First-principles data

1. Cd$_2$Hg$_4$Se$_3$S$_3$ (space group P1): PET-OMAD-S (machine-learned potential) volume 27 Å³/atom